formula & space group & case & method & remark & result \\
\hline
Cu at the Σ5 (210)[001] symmetric tilt grain boundary in fcc Al & - & interstitial, 2.8 solute atoms per nm² & PBEsol + Landauer transport & the same calculation in r2SCAN missed its lab check on pure metals' clean boundaries; may not be converged & added area-specific resistance vs. the undoped boundary -0.014 fΩ m²; Sharvin-corrected specific resistance 0.372 fΩ m²; electron reflection coefficient R (mean) 35.7 %; specific Landauer conductance (per unit area) 0.9600 ×10¹⁵ S/m² \\
CuAl2 (copper dialuminide) & I4/mcm & free-standing (110) slab, 2.26 nm thick,, 21 atomic layers, both faces Al-terminated and cut 1.35 Å above the next Al layer & PBEsol on rescaled r2SCAN geometries & - & Fermi-level DOS per atom 0.392 states/(eV atom) \\
hydroxyl-covered β-Ga2O3(010) surface bearing 5.8 terminal and 5.8 bridging OH groups nm⁻² & - & reaction O-H* + Si2Cl6 → O-Si(SiCl3)Cl2* + HCl (first ligand exchange; SiCl3 = trichlorosilyl), 1.37 nm² cell & r2SCAN+rVV10 & - & r(Si-O), bond formed, in the product geometry 1.65 Å \\
reduced-density amorphous InGaZnO4 (ρ = 5.24 g cm⁻³) & - & O atom (of a hydroxyl; neighbours Ga at 1.96 Å (which has 5 O), Zn at 1.98 Å (4 O); H at 0.968 Å; 0.97 Å from the defect) at interstitial H (charge -1; as a hydroxyl; nearest metals Ga at 2.4 Å, Zn at 2.5 Å, Ga at 3.1 Å, Ga at 3.6 Å and Zn at 3.6 Å) & HSE06 ΔSCF on r2SCAN geometries & a learned potential made the glass; it may ionize in a larger cell; metals trap two of the electrons, and in HSE06 such forms are almost never as stable as charge +1; includes a lasting rearrangement of the glass; without the cell's charged background, about 0.2 eV higher per unit of positive charge & core-electron binding energy shift ΔCEBE of O 1s from the O mean in the defect-free film 1.10 eV \\
Si(001)-(2×1):H with one C atom immediately below the reaction site, which is itself not part of the H coverage & - & reaction Si2H6(g) → SiH3* + SiH3* (dissociative adsorption) at the two atoms of one dimer (bare Si and bare Si), 2.36 nm² cell & r2SCAN+rVV10 & not checked against measurements & adsorption energy before reaction (negative if bound) -0.47 eV; reaction energy relative to the separated reactants -2.68 eV \\
isolated neutral Ne–Te atom pair & - & lowest electronic state found, relative to the separate atoms & scalar-relativistic MP2 & not checked against measurements & potential energy of interaction with the atoms 3 Å apart 0.075 eV; potential energy of interaction with the atoms 3.25 Å apart 0.023 eV \\
isolated neutral Pd–Os atom pair & - & lowest electronic state found, relative to the separate atoms & scalar-relativistic CCSD(T) & not checked against measurements & potential energy of interaction with the atoms 0.4 Å apart 7853.6 eV; potential energy of interaction with the atoms 1 Å apart 248.7 eV \\
methyl-functionalized amorphous SiO2 (model of SiOCH) with 2.8 Si-CH3/nm² and 1.4 OH/nm² & - & reaction C-H* + RuO4 → C-(RuO4·H)* at a full inhibitor layer of octylphosphonic acid (bound by OctPO3H2 + OH* → PC8H18O3* + H2O; 0.7 per nm²), 1.45 nm² cell & r2SCAN+rVV10 & an unconfirmed saddle; one patch of a glass that a learned potential made; the slab may have a lower form & d(H–O) of the reacting pair at the TS 1.14 Å; d(O–C) of the reacting pair at the TS 2.15 Å; d(C–H) of the reacting pair at the TS 1.47 Å \\
OH-terminated amorphous Ta2O5 (4.7 OH nm⁻²) & - & reaction [C6H6N]* + MoCl5 → Cl* + [C6H6N]MoCl4* at a full inhibitor layer of aniline (bound by aniline + OH* → C6H6N* + H2O; 3.9 per nm²), 1.27 nm² cell, gas at 10 Pa & transition-state theory on r2SCAN+rVV10 & not checked against measurements; from a constrained structure, not a true saddle; its electronic state is in doubt; one patch of a glass that a learned potential made; the adsorbed precursor is ionized, so this holds only at about one per cell; the slab has a lower form; the top may be a constrained point on the way into the layer; with estimated vibrations & activation energy of the reaction from the adsorbed state, from the local Arrhenius slope at 400 °C 0.69 eV; log10 of the pre-exponential factor for the reaction from the adsorbed state in s⁻¹ at 400 °C 12.7; log k (base 10, k in s⁻¹) for the surface reaction from the adsorbed state at 400 °C 7.5; log₁₀ of the forward reaction rate per surface site (s⁻¹) at 400 °C, back reaction ignored 1.0 \\
magnesium-doped Hf0.5Zr0.5O2 in the polar Pca2_1 phase, Mg on 3.12% of cation sites with compensating V_O on 1.56% of O sites & - & (111) film at 0% biaxial strain, one quasi-random Zr16Hf15MgO63 cell, single domain, axis 1 the long one and 3 along the polarization as counted from fluorite & PBEsol & not checked against measurements & elastic stiffness constant C44 80 GPa; elastic stiffness constant C55 79 GPa; elastic stiffness constant C66 115 GPa \\
bcc W(110) after random deposition of 15.8 O atoms/nm² and subsequent annealing & - & mean of 2 samples, 114 Å² surface cell & LAK + Boltzmann transport & the same calculation in r2SCAN missed its lab check & complement of the specularity parameter, 1 - p (0 for specular scattering) 0.528; resistivity size-effect coefficient per surface, Δρ × t, thick-film limit, average over current directions 8.61 μΩ cm nm; (ρ_film − ρ0)·t/2 for a thick film with two identical surfaces, j ∥ [001] 11.88 μΩ cm nm; (ρ_film − ρ0)·t/2 for a thick film with two identical surfaces, j ∥ [1-10] 5.33 μΩ cm nm \\
HfO2 with an interfacial layer of SiO2 on Si0.75Ge0.25(001) strained to match silicon & - & Si atom (bonded to 4 O at 1.60 to 1.65 Å; 2.5 Å into the amorphous SiO2 from the Si0.75Ge0.25/SiO2 interface at the channel's lower face) in a stack & HSE06 & one small model of the interface; the alloy is an ordered stand-in & Si IAO charge (ground state) 1.80 e \\
gas-phase reaction BMe2 → BMe + Me & - & - & PBE0-D3(BJ) & - & B-C internuclear distance to the outgoing ligand in the undissociated reactant 1.544 Å; total Wiberg-Mayer bond index to the leaving ligand 1.09; relaxed force constant of the dissociating bond 382 N/m; atoms-in-molecules (AIM) charge on the leaving ligand in the reactant -0.69 e; electronic dissociation energy to unrelaxed fragments 398 kJ/mol \\
the gas-phase dissociative ionization e⁻ + AsOCl2 → AsCl2 + O⁺ + 2 e⁻ & - & - & CCSD(T)//ωB97X-D3(BJ) & not checked against measurements & thermodynamic threshold energy at 0 K 16.81 eV \\
β-Si3N4(0001) with 6.0 NH2 and 6.0 NH per nm² & - & reaction N-H* + Ru(EtCp)2 → N-Ru(EtCp)* + EtCpH (first ligand exchange), 1.50 nm² cell & rev-vdW-DF2//r2SCAN+rVV10 & r2SCAN+rVV10 missed its lab check on barriers & forward reaction barrier from the adsorbed state 2.87 eV; transition-state energy relative to the separated reactants 2.23 eV; reverse activation energy from the adsorbed products 0.66 eV; overall energy barrier including desorption (largest rise from any state to a later one) 2.87 eV \\
clean p(2×2) Ge(100) with tilted (buckled) surface dimers and adsorbed AlCl3 & - & coverage 0.78 per nm², intact & RPA+rSE@PBEsol//r2SCAN+rVV10 & not checked against measurements; counts from the monomer, though the vapour can be largely dimers & E_ads (negative for stable adsorption) -1.73 eV \\
surface reaction AlBrI3_ads → AlI3_ads + Br_ads on Al3Sc(111), Al/Sc termination & - & - & rev-vdW-DF2 & this method missed its lab check; a lower path, on which other bonds change too, may exist & forward barrier Ea,fwd, referenced to the adsorbed reactant 0.86 eV \\
gas-phase dissociative electron attachment e⁻ + Si(GeH3)(OMe)3 → Si(OMe)3 + GeH3⁻ & - & - & B2GP-PLYP-D3(BJ)//ωB97X-D3(BJ) & not checked against measurements & thermodynamic threshold energy at 0 K 1.81 eV \\
surface reaction MoO(HCl)(NH2)Cl(ads) → MoO(NH2)Cl(ads) + HCl(ads) on Mo/N-terminated β-Mo2N(001) & - & - & rev-vdW-DF2 & this method missed its lab check & forward barrier Ea,fwd, referenced to the adsorbed reactant 0.27 eV \\
single In interstitial in amorphous SiO2 containing one OH group for every six Si atoms & - & charge +2, Fermi level at mid-gap, mean over cells' lowest sites & PBEsol on r2SCAN geometries & not checked against measurements; the glass is a bond-switching model & insertion energy relative to bulk In 3.07 eV; solution energy relative to an isolated In atom 0.35 eV \\
RhF + O⁻ channel of DEA to gaseous RhOF & - & - & CCSD(T)//ωB97X-D3(BJ) & not checked against measurements; some of this molecule's thresholds have a large triples correction & thermodynamic threshold energy at 0 K 2.90 eV \\
HF2⁻-mediated Si–N bond breaking in the Si(NH2)2(OH)-NHSiH3 cluster model of silicon nitride in water & - & 3 further explicit waters, etchant at 1 mol/L, associative path & LC-ωPBE-D3(BJ)/SMD//B3LYP-D4 & this method missed its lab check; probably overstates the barrier, as another protonated group would leave first; ωB97M-V's Si-N barriers are far below those from measured etch rates & Gibbs energy of activation at 25 °C taken as the largest increase from the reactants or any preceding minimum 79.5 kJ/mol; per-bond log10 TST rate (rate in s⁻¹) for 1 M etchant at T = 25 °C -1.1 \\
an O vacancy in amorphous In-Ga-Zn oxide (In:Ga:Zn = 2:3:1) & - & 174-atom sample no. 4 & HSE06 (relaxed in HSE06) + transition-state theory with r2SCAN prefactors & a learned potential made the glass; not checked against measurements; corrected for the glass's own relaxation & log10(D [cm²/s]) (q = +2, T = 100 °C) -17.0; log10(D [cm²/s]) (q = +2, T = 200 °C) -13.6; log10(D [cm²/s]) (q = +2, T = 300 °C) -11.3; log10(D [cm²/s]) (q = +2, T = 400 °C) -9.7 \\
reaction Mo((CH3)3CN)2* → Mo((CH3)3CN)* + (CH3)3CN* on Si-terminated tetragonal MoSi2(112) & - & - & rev-vdW-DF2 & this method puts whole depositions too far uphill & reaction energy for separately adsorbed reactants and products -0.15 eV \\